Computed values

RuIrCo3, (010) film, about 7 Å thick (on the ordered crystal's own axes), with Ni for the outermost Co by HSE => mean density of states in a window of roughly ±0.2 eV centred on EF 0.357 states/eV per atom, spin polarization near the Fermi level -23.90 %, largest atomic spin magnetic moment 2.170 μB
tetragonal BaLa₂O₂ in I4/mmm by vdW-DF3-opt1 => mean density of states in a window of roughly ±0.2 eV centred on EF 1.016 states/eV per atom